When a free-standing (101) film of 6 cation layers cut from tetragonal (P42/nmc) HfO2 (indexed on a 3.6 × 3.6 × 5.2 Å cell, 1×2 cell, bare, doped with 2 La for Hf and 1 O vacancy per 89 Å² cell, dopants in the second cation layer) is calculated with LDA on r²SCAN+rVV10 geometries (remark: the same calculation in r2SCAN+rVV10 missed its lab check; the doped film is only metastable; the doped film is only metastable with the dopants in the middle), the energy change on moving La from the middle of the film to the given site (negative if favorable) is -0.603 eV per La. We ran r²SCAN on r²SCAN+rVV10 geometries on a free-standing (100) film of 6 cation layers cut from polar orthorhombic (Pca21) Hf0.5Zr0.5O2 (polar axis c, Hf and Zr in alternate planes, 1×2 cell, bare, doped with 2 La for Hf and 1 O vacancy per 51 Å² cell, dopants in the outermost cation layer at the face with the lower vacuum level before doping) (remark: the same calculation in r2SCAN+rVV10 missed its lab check; the doped film is only metastable; the doped film is only metastable with the dopants in the middle) and found that its energy change on moving La from the middle of the film to the given site (negative if favorable) is -1.297 eV per La.